First-principles data

Calculations on a free-standing (001) film of 8 cation layers cut from polar orthorhombic (Pca21) ZrO2 (polar axis c, with 1 × (OH⁻ added on the positive face and H⁺ added on the negative face) per 27 Å² cell) with r²SCAN on r²SCAN+rVV10 geometries (remark: not checked against measurements) yield a surface energy γ (mean of both faces, relative to the crystal and free H2O at 0 K) of 1.23 J/m², a ΔE vs. bulk m-phase (P21/c) and free H2O at 0 K of 306.8 meV per cation and an energy of the parent bulk crystal relative to the bulk monoclinic (P21/c) phase of 50.0 meV per cation.
Calculations on a freestanding (011)-oriented HfO2 thin film 12 cation layers thick, cut from the ferroelectric orthorhombic Pca2_1 phase (polar axis [001], adsorbed species: OH⁻ (positive face) and H⁺ (negative face), 1 each per 37 Å²) with LDA on r²SCAN+rVV10 geometries (remark: not checked against measurements) yield a surface energy γ (mean of both faces, relative to the crystal and free H2O at 0 K) of 1.31 J/m², a ΔE vs. bulk m-phase (P21/c) and free H2O at 0 K of 301.8 meV per cation, an energy of the parent bulk crystal relative to the bulk monoclinic (P21/c) phase of 48.6 meV per cation and a reaction energy relative to the bare film per pair of charges added to the surfaces, with uptake of H2O (negative if favorable) of -4.338 eV.
With r²SCAN+rVV10, we obtain for an isolated slab with 4 metal-atom layers built from bulk P42/nmc Hf0.5Zr0.5O2 in the (110) orientation (indexed using lattice parameters 3.6, 3.6 and 5.2 Å, alternating planes of hafnium and zirconium, uptake of 2 H2O per 26 Å² cell on each face) (remark: this method missed its lab check) a surface energy γ (mean of both faces, relative to the crystal and free H2O at 0 K) of -0.24 J/m².
Calculations on an orthorhombic Ni2Si(001) slab [Pnma] (outer planes as cut: Si/Ni/Ni/Si at depths of 0.0/0.6/1.3/1.9 Å, axes: 5.0 × 3.7 × 7.0 Å) with RPBE//rev-vdW-DF2 (remark: not checked against measurements) yield a surface energy γ (at mid-range chemical potentials) of 1.85 J/m².
With r²SCAN+rVV10, we obtain for a freestanding corundum-type Al2O3 (α phase, R-3c) nanosheet with (01-12) faces and a thickness of 3 cation layers (pristine surface, indexed using lattice parameters 4.8, 4.8 and 13.0 Å) (remark: not checked against measurements) a surface energy γ (mean of both faces) of 2.52 J/m², an energy relative to the bulk α (corundum, R-3c) phase of 1275.0 meV per cation and a magnitude of the vacuum potential step across the slab of 1.88 eV.
Calculations on a freestanding (11-20)-oriented film of wurtzite AlN (P63mc, 10 cation layers thick) (surface loading of 1 H2O for every 27 Å² of each face) with r²SCAN on r²SCAN+rVV10 geometries (remark: the same calculation in r2SCAN+rVV10 missed its lab check) yield a surface energy γ (mean of both faces, relative to the crystal and free H2O at 0 K) of 0.77 J/m² and a binding energy per adsorbed H2O relative to the pristine film (negative for favorable binding) of -2.954 eV.
With r²SCAN+rVV10, we obtain for a free-standing (001) film of 6 cation layers cut from anatase (I41/amd) TiO2 (2×2 cell, with 1 × (O replaced by 2 F) on each face per 57 Å² cell) (remark: not checked against measurements) a surface energy γ (mean of both faces, relative to the crystal and free HF and H2O at 0 K) of 0.70 J/m², an energy of the exchange reaction between the bare film and HF, evolving H2O, per O replaced by 2 F (negative if exothermic) of -2.330 eV, a magnitude of the vacuum potential step across the slab of 0.00 eV and an IP − IP_bare (each from the bulk valence band edge and averaged over both faces) of 0.77 eV.
Calculations on the (320) surface of RuAl [Pm-3m] (unreconstructed, vicinal to (110), second lowest-energy edge termination in PBEsol at midway chemical potentials, whose least coordinated atom is Ru with 8 neighbours, with 0.5 fewer Al atoms per period than the crystal and its terraces would have) with PBEsol (remark: not checked against measurements) yield a surface energy γ (chemical potentials midway between the pure elements' limits) of 3.14 J/m².